| formula | space group | method | result |
|---|---|---|---|
| RbBeScTe3 | Cmcm, No. 63 | r2SCAN+rVV10 shifted to the HSE06 gap | long-wavelength refractive index 2.62; ε∞ 6.87; RI at 589 nm 3.02; optical birefringence (λ → ∞) 0.290; 589 nm birefringence 0.494; photon energy at which the direct absorption coefficient reaches 1 μm⁻¹ 1.73 eV |
| Cu2C2N3H2Br2 | C2/c | r2SCAN shifted to the HSE06 gap | long-wavelength refractive index 2.38; ε∞ 5.64; optical birefringence (λ → ∞) 1.014; 589 nm birefringence 1.555; photon energy at which the direct absorption coefficient reaches 1 μm⁻¹ 1.71 eV; computed absorption onset relative to the band gap 0.06 eV |
| YAl3C3 | P63/mmc, No. 194 | r2SCAN shifted to the HSE06 gap | long-wavelength refractive index 3.03; ε∞ 9.18; RI at 589 nm 3.73; optical birefringence (λ → ∞) 0.143; 589 nm birefringence 0.735; photon energy at which the direct absorption coefficient reaches 1 μm⁻¹ 1.75 eV |
| C12H10Cu3I3N6 | P-1, No. 2 | r2SCAN+rVV10 shifted to the HSE06 gap | long-wavelength refractive index 2.00; ε∞ 3.99; RI at 589 nm 2.11; optical birefringence (λ → ∞) 0.281; 589 nm birefringence 0.334; photon energy at which the direct absorption coefficient reaches 1 μm⁻¹ 2.75 eV |
| Li2GaAlS4 | I-4, No. 82 | r2SCAN shifted to the HSE06 gap | long-wavelength refractive index 2.09; ε∞ 4.38; RI at 589 nm 2.16; optical birefringence (λ → ∞) 0.011; 589 nm birefringence 0.016; Abbe number Vd 24 |
| Sr2Hg(BO3)2 | C2/m, No. 12 | r2SCAN shifted to the HSE06 gap | long-wavelength refractive index 1.83; ε∞ 3.36; RI at 589 nm 1.86; optical birefringence (λ → ∞) 0.059; 589 nm birefringence 0.073; Abbe number Vd 36 |
| CsLiCuBr4 | P-1, No. 2 | r2SCAN+rVV10 shifted to the HSE06 gap | long-wavelength refractive index 1.88; ε∞ 3.55; RI at 589 nm 2.23; optical birefringence (λ → ∞) 0.079; 589 nm birefringence 0.189; photon energy at which the direct absorption coefficient reaches 1 μm⁻¹ 2.14 eV |
| Rb2MnGeS4 | Fddd, No. 70 | r2SCAN+rVV10 shifted to the HSE06 gap | long-wavelength refractive index 1.98; ε∞ 3.91; RI at 589 nm 2.04; optical birefringence (λ → ∞) 0.124; 589 nm birefringence 0.140; Abbe number Vd 20 |
| C14H9ClN2O2 | P21, No. 4 | r2SCAN+rVV10 shifted to the HSE06 gap | long-wavelength refractive index 1.86; ε∞ 3.47; RI at 589 nm 1.94; optical birefringence (λ → ∞) 0.113; 589 nm birefringence 0.122; Abbe number Vd 15 |
| C10H12Ag2N2O6S8 | P21/c, No. 14 | r2SCAN+rVV10 shifted to the HSE06 gap | long-wavelength refractive index 1.98; ε∞ 3.94; RI at 589 nm 2.09; optical birefringence (λ → ∞) 0.282; 589 nm birefringence 0.350; photon energy at which the direct absorption coefficient reaches 1 μm⁻¹ 2.54 eV |
| Ba4Sn3VO12 | I4/mmm, No. 139 | r2SCAN+U shifted to the HSE06 gap | long-wavelength refractive index 2.03; ε∞ 4.12; RI at 589 nm 2.08; optical birefringence (λ → ∞) 0.047; 589 nm birefringence 0.055; Abbe number Vd 31 |
| K2Zn2CrSe4 | C2/m, No. 12 | r2SCAN+rVV10 shifted to the HSE06 gap | long-wavelength refractive index 2.19; ε∞ 4.80; RI at 589 nm 2.27; optical birefringence (λ → ∞) 0.084; 589 nm birefringence 0.103; Abbe number Vd 19 |
| Rb2ZnSeS | P21/m, No. 11 | r2SCAN+rVV10 shifted to the HSE06 gap | long-wavelength refractive index 1.97; ε∞ 3.90; RI at 589 nm 2.09; optical birefringence (λ → ∞) 0.225; 589 nm birefringence 0.352; photon energy at which the direct absorption coefficient reaches 1 μm⁻¹ 2.32 eV |
| Tl2PdBrCl3 | Amm2, No. 38 | r2SCAN+rVV10 shifted to the HSE06 gap | long-wavelength refractive index 2.04; ε∞ 4.16; RI at 589 nm 2.12; optical birefringence (λ → ∞) 0.155; 589 nm birefringence 0.190; photon energy at which the direct absorption coefficient reaches 1 μm⁻¹ 3.51 eV |
| Li3LuBr6 | C2, No. 5 | r2SCAN+rVV10 shifted to the HSE06 gap | long-wavelength refractive index 1.85; ε∞ 3.42; RI at 589 nm 1.89; optical birefringence (λ → ∞) 0.013; 589 nm birefringence 0.015; Abbe number Vd 35 |
| LiSr2TcH6 | P-3m1, No. 164 | r2SCAN shifted to the HSE06 gap | long-wavelength refractive index 2.17; ε∞ 4.73; RI at 589 nm 2.29; optical birefringence (λ → ∞) 0.080; 589 nm birefringence 0.098; Abbe number Vd 12 |
| Ba(IO3)2 | C2/c | r2SCAN shifted to the HSE06 gap | long-wavelength refractive index 1.86; ε∞ 3.47; RI at 589 nm 1.90; optical birefringence (λ → ∞) 0.127; 589 nm birefringence 0.140; Abbe number Vd 30 |
| Cs2PbV3F12 | C2/m | r2SCAN+U shifted to the HSE06 gap | long-wavelength refractive index 1.98; ε∞ 3.90; RI at 589 nm 1.41; optical birefringence (λ → ∞) 0.762; 589 nm birefringence 0.510; photon energy at which the direct absorption coefficient reaches 1 μm⁻¹ 1.01 eV |
| La2Cd2SbPO2 | P4mm | r2SCAN shifted to the HSE06 gap | long-wavelength refractive index 3.12; ε∞ 9.72; RI at 589 nm 3.68; optical birefringence (λ → ∞) 0.027; 589 nm birefringence 0.081; photon energy at which the direct absorption coefficient reaches 1 μm⁻¹ 1.88 eV |
| Ba2PbB6O12 | R-3c, No. 167 | r2SCAN shifted to the HSE06 gap with spin–orbit coupling | long-wavelength refractive index 1.72; ε∞ 2.97; RI at 589 nm 1.75; optical birefringence (λ → ∞) 0.074; 589 nm birefringence 0.078; Abbe number Vd 41 |
| CuTaS3 | Pnma, No. 62 | r2SCAN shifted to the HSE06 gap | long-wavelength refractive index 3.19; ε∞ 10.1; RI at 589 nm 3.07; optical birefringence (λ → ∞) 0.494; 589 nm birefringence 0.582; photon energy at which the direct absorption coefficient reaches 1 μm⁻¹ 1.19 eV |
| FrPtIO6 | P312, No. 149 | r2SCAN shifted to the HSE06 gap | long-wavelength refractive index 1.95; ε∞ 3.81; RI at 589 nm 2.01; optical birefringence (λ → ∞) 0.181; 589 nm birefringence 0.213; Abbe number Vd 22 |
| Tl2CaCeSe4 | P2/m, No. 10 | r2SCAN+rVV10 shifted to the HSE06 gap | long-wavelength refractive index 2.77; ε∞ 7.69; RI at 589 nm 3.38; optical birefringence (λ → ∞) 0.200; 589 nm birefringence 0.564; photon energy at which the direct absorption coefficient reaches 1 μm⁻¹ 1.69 eV |
| Ti2Rh2BiSb | Pm, No. 6 | r2SCAN shifted to the HSE06 gap | long-wavelength refractive index 4.11; ε∞ 16.9; RI at 589 nm 5.82; optical birefringence (λ → ∞) 0.008; 589 nm birefringence 0.046; photon energy at which the direct absorption coefficient reaches 1 μm⁻¹ 1.97 eV |